Simulation summary

Crystal & Space group & System & Functional & Remark & Result \\
\hline
Ni2CuAl & Fm-3m & - & DFT (PBEsol) & - & DOS near E_F (about ±0.2 eV) 0.573 states/eV per atom; mean magnitude of the group velocity on the Fermi surface 4.771 10⁵ m/s; isotropically averaged Drude plasma energy 6.264 eV; direction-averaged ρλ 7.119 10⁻¹⁶ Ω m²; total energy with respect to the P4/mmm structure 34.96 meV/atom \\
MgYSiGe2 & P3m1 & - & MACE-MPA-0 (machine-learned potential) & without LO-TO splitting & highest-frequency Γ mode without LO–TO splitting 269 cm-1 \\
Cu3AsSe3S & R3m & at 1 GPa & DFT (PBEsol) & without LO-TO splitting & highest-frequency Γ mode without LO–TO splitting 317 cm-1 \\
HgHfPd & P4/nmm & - & HSE06 hybrid DFT & - & formation enthalpy -0.48 eV/atom \\